According to PBEsol, ordered Ga0.5Al0.5 [R-3m] has a calculated density of 4.802 g/cm3, a mean distance to the closest neighbouring atom of 2.810 angstrom, an a of 2.934 angstrom, a unit-cell parameter c of 13.45 angstrom and an average of the 12 shortest interatomic distances from the Ga site of 2.872 angstrom.

According to PBEsol, a sheet of Hf3SnSe2S6 (+1.5% biaxial strain in its plane) has a WF of 6.3 eV.

According to r2SCAN, NiGeAs [F-43m] has a formation energy per atom of -0.1 eV per atom.

At the PBE+D3(BJ) level, Ti2S3Se [P3m1] shows a calculated density of 3.947 g/cm3, a mean distance to the closest neighbouring atom of 2.448 angstrom, an a of 3.344 angstrom, a unit-cell parameter c of 11.77 angstrom and an average of the 6 shortest interatomic distances from the Ti site of 2.462 angstrom.

According to LDA, an ultrathin sheet of GeSb2Se2Te2 (isotropic in-plane strain of +2.4%) (remark: doubtful) has an ionization energy of 6.1 eV.

At the PBEsol level, Bi4P2Te5Se [P3m1] (+2% biaxial strain in the (10-10) plane, other dimensions held) shows a mean distance to the closest neighbouring atom of 2.929 angstrom, a d_min(P–first shell) of 2.772 angstrom and a longest P–X distance (X = first-shell neighbor) of 2.919 angstrom.

At the SevenNet-l3i5 (machine-learned potential) level, yttrium lutetium ruthenium carbide (YLuRu6C4) [P6/mmm] ((0001) in-plane biaxial strain of +2.25%) shows a cell volume per atom of 13 Å³ per atom.

At the HSE06 level, gadolinium lutetium oxide (GdLuO3) [P3m1] shows a maximum local spin moment of 6.844 Bohr magnetons.

At the MACE-MPA-0 (machine-learned potential) level, Zn5S3SeTe [Imm2] shows a cell volume per atom of 23 Å³ per atom.

According to PET-OMat-S (machine-learned potential), Ga5As2Sb3 [R3m] has a formation energy per atom of -0.2 eV per atom.

According to PBE, barium manganese antimonide (BaMnSb2) [I4/mmm] ((001) in-plane biaxial strain of +1%) has a strain along the (001) plane normal of -0.860 %.

At the PET-OMat-S (machine-learned potential) level, the Ir-Pt-Ni-Al compound IrPtNiAl3 [P4mm] shows an arithmetic mean of the Voigt and Reuss shear moduli of 68.39 GPa, a modulus of elasticity (Hill average) of 182.8 GPa, an elastic modulus C11 of 259.9 GPa, an elastic modulus C12 of 142.2 GPa, an elastic modulus C13 of 165.5 GPa and an elastic modulus C33 of 214.7 GPa.